bcc Fe (Im-3m), neutral Fe vacancy, 32-atom cell by PBEsol → average outward movement of the atoms coordinating the defect site -0.061 angstrom, largest displacement of a host atom 0.061 angstrom
LaPdPt4 (Cmmm, no. 65) by PET-OMat-S (machine-learned potential) → polycrystalline transverse sound velocity 2.108 km/s, ΘD (elastic) 263.7 K